Relaxed structures from a DFT study of the gas-phase abstraction Pt(CH3)2(cod) + F → Pt(CH2)(CH3)(cod) + HF; cod: 1,5-cyclooctadiene

They can include metastable forms and fragments. Learned potentials proposed many of the starting structures.

The reactants' complex (10 C, 1 F, 18 H and 1 Pt atoms, doublet), relaxed in ωB97X-D3(BJ):
30
pbc="F F F"
Pt 0.509 -0.805 -0.553
C 0.593 0.086 -2.53
H 0.488 -0.79 -3.184
H -0.232 0.795 -2.674
H 1.563 0.58 -2.666
C 2.488 -1.193 -0.807
H 2.621 -1.679 -1.784
H 3.118 -0.292 -0.746
H 2.786 -1.901 -0.017
C -1.711 -0.024 -0.456
H -2.055 -0.214 -1.476
C -1.578 -1.113 0.37
H -1.814 -2.092 -0.058
C -1.339 -1.083 1.868
H -2.3 -0.927 2.391
H -0.99 -2.085 2.158
C -0.3 -0.046 2.328
H 0.106 -0.363 3.301
H -0.771 0.933 2.506
C 0.857 0.124 1.348
H 1.837 -0.209 1.705
C 0.858 1.08 0.292
H 1.839 1.445 -0.031
C -0.273 2.052 0.007
H -0.081 2.488 -0.985
H -0.232 2.893 0.723
C -1.68 1.419 0.016
H -2.341 2.014 -0.632
H -2.121 1.474 1.022
F 0.155 -2.568 -1.434
